DFT results

According to r²SCAN, Au₂Pd₆Ti (space group #69) has a mean interband ε2 from 800 to 2500 nm of 39.
According to r²SCAN, Zn₆Hf₅Sc (space group #71) has a mean interband ε2 from 800 to 2500 nm of 26.
At the r²SCAN level, V₃Nb₃Sb₂ (space group #155) shows a mean interband ε2 from 800 to 2500 nm of 49.
According to r²SCAN, Al₈Zr₃Hf (space group #156) has a mean interband ε2 from 800 to 2500 nm of 41.
According to r²SCAN, Bi₂Pd₉Nb (space group #123) has a mean interband ε2 from 800 to 2500 nm of 45.
At the r²SCAN level, Al₉Pt₃Y (space group #155) shows a mean interband ε2 from 800 to 2500 nm of 13.
According to r²SCAN, AlZn₂Ta (space group #123) has a mean interband ε2 from 800 to 2500 nm of 11.
According to r²SCAN, Zr₅GaS₈ (space group #12) has a mean interband ε2 from 800 to 2500 nm of 20.
At the r²SCAN level, ThCr2Si2-type Ir₂NdSi₂ shows a mean interband ε2 from 800 to 2500 nm of 24.
At the r²SCAN level, Fe6CoPd (space group R-3m) shows a mean interband ε2 from 800 to 2500 nm of 39.
At the r²SCAN level, GaHo (space group #63) shows a mean interband ε2 from 800 to 2500 nm of 23.
At the r²SCAN level, Cu₃Pd₄La₂ (space group #64) shows a mean interband ε2 from 800 to 2500 nm of 30.
According to r²SCAN, ScRu3Ga4 (space group Pmma) has a mean interband ε2 from 800 to 2500 nm of 25.
At the r²SCAN level, Zr5SnGe2 (space group I4/mcm) shows a mean interband ε2 from 800 to 2500 nm of 30.
At the r²SCAN level, TaNiIr2 (space group P4/mmm) shows a mean interband ε2 from 800 to 2500 nm of 28.
At the r²SCAN level, Sn₂Pd₈Sb (space group #71) shows a mean interband ε2 from 800 to 2500 nm of 41.
According to r²SCAN+rVV10, Bi₂Sc₄SbAs (space group #10) has a mean interband ε2 from 800 to 2500 nm of 13.
At the r²SCAN level, AgPd₅Fe₄ (space group #123) shows a mean interband ε2 from 800 to 2500 nm of 26.
At the r²SCAN+rVV10 level, La₄SbAs₂S (space group #74) shows a mean interband ε2 from 800 to 2500 nm of 1.1.
At the r²SCAN+rVV10 level, Zr₃Hf₂P₂Te₄ (space group #166) shows a mean interband ε2 from 800 to 2500 nm of 29.
At the r²SCAN level, InTiY₂N (space group #123) shows a mean interband ε2 from 800 to 2500 nm of 20.
At the r²SCAN+rVV10 level, GaNiTe (space group #166) shows a mean interband ε2 from 800 to 2500 nm of 19.
At the r²SCAN level, Pd₄Mg₃Ca (space group #123) shows a mean interband ε2 from 800 to 2500 nm of 38.
According to r²SCAN, RuSc₂Si₂ (space group #127) has a mean interband ε2 from 800 to 2500 nm of 21.
At the r²SCAN level, CoMo₂ (space group #140) shows a mean interband ε2 from 800 to 2500 nm of 54.
According to r²SCAN+rVV10, BaTe₃ (space group #25) has a mean interband ε2 from 800 to 2500 nm of 9.0.
According to r²SCAN+rVV10, TiH₂Te₂ (space group #12) has a mean interband ε2 from 800 to 2500 nm of 13.
At the r²SCAN level, Mn₃ScGe₂ (space group #194) shows a mean interband ε2 from 800 to 2500 nm of 25.
At the r²SCAN level, Pt2Si3 (space group Pnma) shows a mean interband ε2 from 800 to 2500 nm of 24.
According to r²SCAN, FeSi₃ (space group #11) has a mean interband ε2 from 800 to 2500 nm of 14.
At the r²SCAN level, Rh₃RuLa₂ (space group #194) shows a mean interband ε2 from 800 to 2500 nm of 53.
At the r²SCAN level, YBi2O4Te (space group P4/mmm) shows a mean interband ε2 from 800 to 2500 nm of 1.6.